Calculated properties

## zinc-blende GaAs (F-43m), Mg on Ga's site next to interstitial H, charge -1, spin 1/2, about Cs symmetry, nucleus: As with 3 Ga at 2.41 to 2.42 Å, 1 H at 2.55 Å and 1 Mg at 2.55 Å, 2.55 Å from the atom with the most spin
DD-PBE0 on HSE06 geometries results
remark: this charge is never the stable one; not fully relaxed; the isotropic part lacks core polarization
⁷⁵As isotropic hfcc: 145 MHz
⁷⁵As anisotropic hyperfine constant b (A∥ = a + 2b): -3.12 MHz